Calculated properties

When LiNbO3 (R3c) is measured, the smallest direct gap is 3.9 eV (single crystal, 298 K, direct transition). When LN [C2/c] is calculated with PBE0@PBE, the calculated direct gap E_g,dir is 6.369 eV.
When ordered PbS0.25Se0.75 [P4/mmm] (-1.5% strain applied along the [001] axis) is calculated with GGA-PBEsol, the average transverse strain is 0.101 %.
When SnSiO4 [P21] is calculated with GGA-PBEsol (remark: doubtful), the directionally averaged hole effective mass (harmonic mean) is 5.227 mₑ.
When ordered Sn0.25Si0.75O2 [P3m1] is calculated with rigid-ion Morse (force field), the atomic volume is 19.6 Å³ per atom.
When NbSi8TaTi2V4 [Amm2] (-1.6% strain applied along the [100] axis) is calculated with GGA-PBEsol, the density of electronic states g(E) within roughly 0.4 eV on either side of the Fermi level is 0.621 states/eV per atom, the total energy per atom referenced to zero strain is 1.062 meV per atom and the axial stress under uniaxial loading (tensile positive) is -0.894 GPa.
When SiC (P63mc) is measured, the band gap is 3.0 eV (6H, 300 K). We ran PBE0@PBE on 6H-silicon carbide (P63mc starting geometry (form 2)) and found that its calculated band-gap energy is 3.61 eV.
We ran SCAN on BiRuAl2O6 [R3] (on the lattice of BiRuFe2O6) and found that its density of electronic states g(E) within roughly 0.2 eV on either side of the Fermi level is 0.628 states/eV per atom and its maximum atom-resolved spin moment is 0.000 Bohr magnetons.
We ran GGA-PBE on AlO3Sc [P3m1] and found that its heat of formation is -3.12 eV/atom.
Experimentally, Cu2O (Pn-3m) has a band gap of 2.0 eV (0 K). We ran GGA-PBEsol on Cu2O [Pn-3m] and found that its calculated direct gap E_g,dir is 0.527 eV.
When a 2D form of tin(II) selenide is calculated with RPBE, the ionization energy is 4.22 eV.
We ran PBE0@PBE on GaInN4Y2 [P-42m] (under biaxial strain of +1.5% in the (100) plane, other dimensions fixed) and found that its calculated direct gap E_g,dir is 2.154 eV.
We ran SevenNet-l3i5 (machine-learned potential) on CoCu3 [Pmmm] and found that its G_Hill is 57.30 GPa, its E_Hill is 156.3 GPa, its Poisson's ratio from the Hill-averaged bulk and shear moduli is 0.364, its speed of sound (longitudinal, polycrystalline) is 5.472 km/s, its isotropic aggregate V_S is 2.533 km/s and its Debye temperature from elastic constants is 375.2 K.